crystal; space group; case; theory; remark; result
interstitial H in a stack of monoclinic HfO2(010) between Mo(110) electrodes with 5.6 more O per nm²; -; 1.6 Å from the outermost atomic plane of the electrode at interface 1, 9.4×10¹³ cm⁻²; HSE; "one site in one model; only its sign was checked against measurements"; electron barrier shift (positive for an increase in effective work function) 0.17 eV
Si dangling bond bonded to two C atoms and one N atom near the interface between nitrided SiO2 and 4H-SiC(11-20); -; 0.6 Å into the 4H-SiC from interface 2, total charge 0, reaction: Si-H + HF → Si-F + H2; HSE; "one path at one site in one model; not checked against measurements"; "Ea,fwd 1.39 eV; Ea,rev 2.01 eV; reaction energy -0.61 eV"
gas-phase protolysis Ir(EtCp)(cod) + HCOOH → Ir(HCOO)(cod) + EtCpH; -; EtCpH: 1-ethylcyclopentadiene, cod: 1,5-cyclooctadiene; ωB97M-V//ωB97X-D3(BJ); this method missed its lab check on transition metals' reaction enthalpies; "ΔH_rxn at 298 K 96.5 kJ mol⁻¹; ΔrG(100 °C, 1 bar) 88.7 kJ mol⁻¹; ΔrG(200 °C, 1 bar) 86.3 kJ mol⁻¹; ΔrG(300 °C, 1 bar) 83.9 kJ mol⁻¹; ΔrG(400 °C, 1 bar) 81.5 kJ mol⁻¹"
Ta; Im-3m, cubic; jump of one solute In atom into a neighboring Ta vacancy, jump vector (0.5, 0.5, 0.5) in fractional coordinates, jump length 2.86 Å; LAK + a wind-force scattering model; "the same calculation in r2SCAN missed its lab check; its sign is often wrong in transition metals"; electron-wind coefficient K = Z*_wind ρ for current along the jump (negative for a push along the electron flow) 62 μΩ·cm
wurtzite-structure AlN containing 4.17 at.% strontium and 4.17 at.% zirconium relative to total cations; -; σ = 0, single SQS configuration, Al44Sr2Zr2N48; r²SCAN+rVV10; this method missed its lab check; "ion-clamped dielectric constant perpendicular to c 4.49; electronic contribution-only relative permittivity ε∞,33, 3 ∥ c 4.68"
gas-phase ion-pair formation e⁻ + AlMe(dmae) → AlMe⁺ + dmae⁻ + e⁻; -; dmae: 2-dimethylaminoethoxo; ωB97M-V//ωB97X-D3(BJ); not checked against measurements; thermochemical reaction threshold ΔE(0 K) 9.87 eV
polar Pca2_1 Hf0.5Zr0.5O2(001) slab between the (110) faces of two molybdenum electrodes shorted together; -; 8 cation planes thick, ordered alloy, bcc Mo strained to fit the film, abrupt single-domain model, polarization counted from cubic fluorite, with W in place of all the outermost cations and 1 O added for each outermost cation at its top interface; RPBE on r²SCAN+rVV10 geometries; "not checked against measurements; such voltages were far off in lab checks, mostly with the wrong sign"; built-in potential difference at zero D field (electron SBH, top minus bottom) 0.26 V
amorphous SiO2 with 4.1 OH per nm²; -; "reaction O-H* + Mo(C6H6)2 → O-Mo(C6H6)(C6H6·H)* at a full inhibitor layer of bis(dimethylamino)dimethylsilane (bound by SiMe2(NMe2)2 + H* → SiC4H12N* + C2H7N; 2.1 per nm²), 1.45 nm² cell, gas at 10 Pa"; transition-state theory on HSE06-D3(BJ)//r²SCAN+rVV10; "not checked against measurements; one patch of a glass that a learned potential made; the slab has a lower form; with estimated vibrations"; log10(k/s⁻¹) from the adsorbed state at 250 °C -12.6
gadolinium-doped GaN, hexagonal BN-like polymorph with planarity enforced, 25% cation-site doping; -; σ = 0, single SQS configuration, Ga36Gd12N48; HSE06 on r²SCAN+rVV10 geometries; not checked against measurements; energy relative to the wurtzite-type (B4) structure 338.2 meV per formula unit
H interstitial in amorphous In-Ga-Zn-O (In:Ga:Zn = 3:1:2); -; -; HSE; "a learned potential made the glass; not checked against measurements; the RPA puts such levels lower in energy; some of its traps are shallow in r2SCAN, and may ionise in a larger cell"; "SD of the (+1/-1) CTL over sites 0.26 eV; standard deviation over sites of the transition level ε(+1/-1), including any exothermic hop at each charge 0.25 eV"
CH3CCH2* on tetragonal MoSi2(110) (Mo/Si termination); -; -; rev-vdW-DF2; this method missed its lab check; formation energy (reference species: CH4(g), H2(g)) 2.00 eV
clean TiN(100) surface; -; full inhibitor layer of benzenethiol (bound by PhSH → C6H5S* + ½ H2), 1.78 nm² surface unit cell, packing density 2.8 molecules/nm²; r²SCAN+rVV10; -; "largest opening diameter after removal of the most weakly bound molecule 2.6 Å; fractional surface coverage by the molecules' van der Waals spheres 0.94; maximum gap diameter, d_max 1.2 Å; average height of each molecule's highest atom above the surface 4.6 Å"
monoclinic HfO2; -; Mo_{i}, lowest-energy configuration for each charge state; DD-r²SCAN; "the supercell may bias an open shell's anisotropy; not checked against measurements"; "P_min (q = +2, EF at VBM), lowest principal value of the elastic dipole tensor Pij (P > 0 for expansion) -4.2 eV; intermediate principal value of the elastic dipole tensor (positive = expansive) for charge state +2, Fermi level at the VBM 14.7 eV; elastic dipole tensor, max. principal value (q = +2, EF at VBM, > 0 for expansion) 23.4 eV"
perovskite BaTiO3 with 1 Sc_Ti and 1 Ta_Ti substitutions in 8 formula units; -; energetically most favorable arrangement found, stress-free monoclinic cell (Cm); DD-PBE0 on r²SCAN+rVV10 geometries; not checked against measurements; calculated band gap Eg 3.65 eV
ZnGaInO4; P2/m, monoclinic; Hg_{Ga}, cation-ordered structure, total magnetic moment 0 μB for q = +1 and 1 μB for q = 0; r²SCAN; "a lower electronic state was found; one charge would lose its carrier to a band; such values missed their lab check"; "E_rel (q = +1, from the q = 0 geometry) 0.36 eV; Huang–Rhys factor in charge state +1, starting from the geometry of charge state 0 6.8; 1D effective phonon energy ħΩ, charge +1, +1/0 CCD 31 meV; E_rel (q = 0, from the q = +1 geometry) 0.46 eV; Huang–Rhys factor in charge state 0, starting from the geometry of charge state +1 8.8; 1D effective phonon energy ħΩ, charge 0, +1/0 CCD 39 meV"
CH3C adsorbed on Si-terminated ZrSi2(021) (axes c < a < b); -; -; rev-vdW-DF2; -; "d_min(C–Si), adsorbate C to surface Si 1.89 Å; d_min(C–Zr), adsorbate C to surface Zr 2.56 Å; C–C bond length in the adsorbate 1.55 Å; adsorbate C–H bond length 1.10 Å"
the reaction Al(N(CH3)2)Cl* → AlCl* + N(CH3)2* on Al/Ir-terminated IrAl(110); -; -; RPBE//rev-vdW-DF2; this method puts whole depositions too far uphill; energy of reaction with all species adsorbed separately 0.59 eV
zinc blende Al0.75Sc0.25N with Ga on 33.3% of the cation sites; -; stress-free, one quasi-random Al20Ga16Sc12N48 cell; LDA; not checked against measurements; energy relative to the wurtzite-type (B4) structure 72.4 meV per formula unit
NiSi; Pnma, orthorhombic; randomly placed Ni vacancies, 24% of Ni sites, equivalent to 12.0 per 100 total lattice sites; r²SCAN on PBEsol geometries; a cell changed shape, which a film might not allow; "approximate Ni share of the projected DOS at the Fermi level 74 %; approximate Si share of the projected DOS at the Fermi level 26 %"
bulk Ga2O3; C2/m; etch reaction 1/2 Ga2O3(s) + 3 HCl(g) + NH3(g) → GaCl3(NH3)(g) + 1.5 H2O(g); rev-vdW-DF2//r²SCAN+rVV10; only r2SCAN+rVV10 has a lab check's verdict; overall energy of reaction per atom etched -1.47 eV
gas-phase dissociative ionization e⁻ + SnH3(vinyl) → SnH2(vinyl)⁺ + H + 2 e⁻; -; -; ωB97M-V//ωB97X-D3(BJ); not checked against measurements; thermochemical reaction threshold ΔE(0 K) 10.16 eV
bare alpha-Al2O3 (0001); -; "surface Al atom (bonded to H and 3 O; 0.5 Å above the adsorbate-free surface's top heavy atom) beside reacted Si2H6 (split into H5Si2 (on O) and H (on Al)), at a coverage of 0.73/nm²"; r²SCAN on r²SCAN+rVV10 geometries; other products may be lower; "atoms-in-molecules (AIM) charge on Al in the ground state 2.43 e; Bader atomic charge q(Al) in the core-hole final state, hole charge counted 2.77 e"
CHCHO* → HCO* + CH* on Ir(211); -; -; optB88-vdW//rev-vdW-DF2; the same calculation in rev-vdW-DF2 missed its lab check; activation energy from the adsorbed reactant 1.07 eV
F_O defect in a-In-Zn-O (In/Zn = 1/3); -; at an O site with original Zn–O bonds of 1.92 and 2.15 Å and In–O bonds of 2.17 and 2.43 Å; HSE06 (relaxed in HSE06); "a learned potential made the glass; not checked against measurements; one site in one model"; "energy of the oxygen vacancy filling reaction with half a molecule of F2 (defect charge 0 unfilled and +1 filled, Fermi level at the conduction band minimum, negative if favoured) -4.44 eV; energy of the oxygen vacancy filling reaction with half a molecule of F2 (defect charge +2 unfilled and +1 filled, Fermi level at the conduction band minimum, negative if favoured) -4.35 eV"
gas-phase dissociation GeMe3(NC4H8) → GeMe2(NC4H8) + CH3; -; ligand: pyrrolidino; PBE0-D3(BJ)//ωB97X-D3(BJ); not checked against measurements; bond dissociation energy at 0 K 3.19 eV
organosilicate glass (SiCOH) with CH2 as a quarter of its bridges (modelled as Si32C16O48H32); -; one CO2 molecule; transition-state theory on r²SCAN on r²SCAN+rVV10 geometries; "not checked against measurements; the glass is a bond-switching model; uncertain by an order of magnitude or more; a real film may be far more permeable; in some cells a lower path may be missing"; "dilute-gas permeability at 200 °C (log10 of the value in mol/(m s Pa), median of 5 cells) -23.1; dilute-gas permeability at 400 °C (log10 of the value in mol/(m s Pa), median of 5 cells) -20.7"
splitting of the Si–O linkage of Si(NHSiH3)2(OH)-OSiH3 (a molecular model of silicon oxynitride) by HF acting with the H3O⁺ cation in aqueous media; -; with 3 extra water molecules treated explicitly, 1 mol L⁻¹ preassembled etchant, via an associative pathway; ωB97M-V/SMD//B3LYP-D4; this method missed its lab check; "reactant complex (RC) electronic energy relative to infinitely separated reactants -53.2 kJ mol⁻¹; electronic energy of the first transition state (Si–F bond formation with hydrogen transfer) with respect to the isolated reactants -47.2 kJ mol⁻¹; electronic energy of the first intermediate (adduct) relative to the separated reactants -98.6 kJ mol⁻¹; Eel(TS2, H transfer) − Eel(separated reactants) -76.8 kJ mol⁻¹; electronic energy of the second intermediate (adduct) relative to the isolated reactants -116.9 kJ mol⁻¹; electronic energy change from the separated reactants to the third transition state, in which a new Si–O bond is formed -90.8 kJ mol⁻¹"
clean Si-Co-Si trilayer-terminated CoSi2(111); -; S atom (bonded to C, and to Si of the surface) of intact adsorbed COS, at a coverage of 0.91/nm²; r²SCAN ΔSCF on r²SCAN+rVV10 geometries; "not checked against measurements; at best metastable, as a reacted form is lower"; "S 2p3/2 core-electron binding energy shift (ΔCEBE) relative to S bound to C in an isolated COS molecule once the adsorbate-free substrate's work function is added -3.54 eV; initial-state S 2p3/2 chemical shift referenced to C-bonded S in the free COS molecule, after adding the surface's pre-adsorption work function 0.28 eV; electronic relaxation part of the work-function-corrected sulfur 2p3/2 XPS shift vs. S attached to C in COS vapour (Φ of the adsorbate-free surface added) -3.82 eV"
cyclo[CH2CH2CH2CH2CH2] adsorbed on Co(0001); -; -; optB88-vdW//rev-vdW-DF2; the same calculation in rev-vdW-DF2 missed its lab check on binding energies; "adsorption Gibbs free energy ΔG_ads(T, p) at T = 200 °C and p = 10 Pa, harmonic approximation 0.52 eV; adsorption Gibbs free energy ΔG_ads(T, p) at T = 300 °C and p = 10 Pa, harmonic approximation 0.75 eV; adsorption Gibbs free energy ΔG_ads(T, p) at T = 400 °C and p = 10 Pa, harmonic approximation 0.98 eV"
gaseous SiCl2(OMe); -; name: dichloro(methoxo)silicon; PBE0-D3(BJ)//ωB97X-D3(BJ); not checked against measurements; "vertical ionisation energy (VIE) 8.67 eV; first adiabatic ionization energy 7.35 eV; E(neutral) − E(anion) with both at the neutral equilibrium geometry 1.31 eV; EA (adiabatic) 2.43 eV; vertical detachment energy of the anion 3.36 eV"
In-Ga-Zn oxide (amorphous, 1:1:4 metal atomic ratio); -; "Zn atom (bonded to 4 O; 2.64 Å from the defect) at interstitial H (charge -1; as a hydroxyl; nearest metals Ga at 2.5 Å, Zn at 2.6 Å, Zn at 2.6 Å, In at 2.6 Å and Zn at 2.7 Å)"; LAK on r²SCAN geometries; "such values missed their lab check; a learned potential made the glass; it may ionize in a larger cell; metals trap two of the electrons, and in HSE06 such forms are almost never as stable as charge +1; the sign means little, as η is near 1"; zinc-67 quadrupolar coupling C_Q 24.3 MHz
TiC; Fm-3m; interstitial B, most stable site, B next to 4 C and 4 Ti; r²SCAN; rough, from a coarse k-mesh; V_rel 6.1 Å3